TiTa$_{7}$ (space group P4/mmm), fixed TiMo$_{7}$ cell by vdW-DF3-opt1 -> DOS near E$_{F}$ (about ±0.2 eV) 1.372 states/eV per atom
TaRh$_{2}$In (space group Fm$\bar{3}$m) by DFT (r2SCAN) -> DOS near E$_{F}$ (about ±0.2 eV) 0.988 states/eV per atom, mean magnitude of the group velocity on the Fermi surface 2.547 10⁵ m/s
Sr2BrCl3 (space group P-4m2) by HSE06+BSE -> n$_{BSE}$(589 nm) 1.908
Mg4STe3 (space group Cm), +2% biaxial strain in the (001) plane by hybrid DFT (HSE06) -> calculated energy gap 2.6 eV
K2PbSb2 (space group Ibam) by HISS -> calculated energy gap 0.7 eV
ZrCu3 (space group P63/mmc) by DFT (PBEsol) -> enthalpy of formation -0.1 eV per atom
Hf3Al2B4 (space group R32) by DFT (PBEsol) (remark: without LO-TO splitting) -> top zone-centre optical mode 757 cm-1
Cs2AuCl (space group R3m) by DFT (r2SCAN) -> enthalpy of formation -1.3 eV per atom
GaAl$_{2}$N$_{3}$ (space group Imm2), (001)-plane biaxial strain: +1% by DFT (PBEsol) -> lowest optical phonon frequency at Γ (imaginary shown as negative) 214.8 cm-1, orientation-averaged phonon thermal conductivity at 300 K 99.21 W/(m K), orientation-averaged phonon thermal conductivity at 300 K for isotopically pure material 103.7 W/(m K)
Ba$_{2}$Sc$_{2}$O$_{5}$ (space group C2/m) by WC -> atomic volume 16 A^3/atom
NbAgAu3 (space group Cm) by DFT (PBEsol) -> atomic volume 17 A^3/atom
Ni$_{2}$AuGa (space group P4/mmm) by r2SCAN-L -> calculated energy gap 0.0 eV
BaRh (space group P63/mmc) by DFT (PBEsol) -> enthalpy of formation -0.1 eV per atom
WRuAg$_{2}$ (space group I$\bar{4}$m2) by hybrid DFT (HSE06) -> calculated energy gap 0.0 eV
Cd$_{2}$Ag$_{3}$ (space group Immm) by DFT (r2SCAN) -> atomic volume 18 A^3/atom
HfIrCoIn (space group Imm2) by DFT (r2SCAN) -> DOS near E$_{F}$ (about ±0.4 eV) 0.320 states/eV per atom, spin polarisation in the vicinity of the Fermi level 58.34 %, highest Γ-point phonon frequency of the simulation cell 196.7 cm-1, maximum site-projected spin moment 1.380 μB
SrPtO$_{3}$ (space group Cmcm) by GAM (remark: doubtful) -> harmonic mean of the directional hole effective masses 2.194 mₑ
Cd2HgO3 (space group R-3m) by DFT (r2SCAN) -> unit-cell edge length a 3.420 Å, lattice constant c 26.83 Å, ρ$_{calc}$ 8.680 g cm⁻³, average nearest-neighbor distance 2.149 Å
PdSnSeS$_{2}$ (space group C2/m) by rVV10 -> enthalpy of formation -0.4 eV per atom
zincblende silicon carbide, (110)-plane biaxial strain: +1.5% by GFN1-xTB (tight binding) -> calculated smallest direct gap 3.680 eV [measured: unstrained SiC (cubic, F-43m): smallest direct gap = 6.0 eV (300 K)]
CoNiAs (space group P4/nmm) by hybrid DFT (HSE06) -> calculated energy gap 0.0 eV
Ga$_{4}$NAs$_{2}$Sb (space group I$\bar{4}$2m) by DFT (r2SCAN) -> harmonic mean of the directional hole effective masses 0.152 mₑ
AgZnIn (space group F$\bar{4}$3m) by PET-OMAD-S (machine-learned potential) -> B$_{0}$ 67 GPa
Na$_{4}$Au$_{2}$PAs (space group Amm2) by DFT (r2SCAN) -> harmonic mean of the directional hole effective masses 0.436 mₑ
TaTiSi$_{2}$As$_{2}$ (space group P4mm) by HISS -> atomic volume 15 A^3/atom
BeZnTe$_{2}$ (space group Pmn2$_{1}$) by r2SCAN+SOC -> atomic volume 25 A^3/atom
CuGaW$_{2}$O$_{6}$ (space group R3) by MS-PBEl -> DOS near E$_{F}$ (about ±0.2 eV) 0.515 states/eV per atom
Tl$_{2}$AsPF$_{8}$ (space group C2) by hybrid DFT (HSE06) (remark: doubtful: it includes the strain energy of another functional's geometry) -> energy relative to the composition-weighted average of TlAsF$_{4}$ and TlPF$_{4}$ in their C2 forms 4.188 meV per atom
CsK2AsO4 (space group I-42m), at 2.5 GPa by r2SCAN+D4 -> lowest optical phonon frequency at Γ (imaginary shown as negative) 58.00 cm-1, mean clamped-ion dielectric constant 2.628, zero-frequency electronic refractive index (directional average) 1.621, linear birefringence (e-ray index minus o-ray index) -0.001
KNaAu$_{2}$S$_{2}$ (space group Amm2) by DFT (PBEsol) -> low-frequency dielectric constant 12
La$_{3}$SeS$_{2}$ (space group P$\bar{3}$m1) by DFT (r2SCAN) -> atomic volume 26 A^3/atom
TaMn$_{4}$Ru (space group F$\bar{4}$3m) by MACE-MPA-0 (machine-learned potential) -> enthalpy of formation -0.2 eV per atom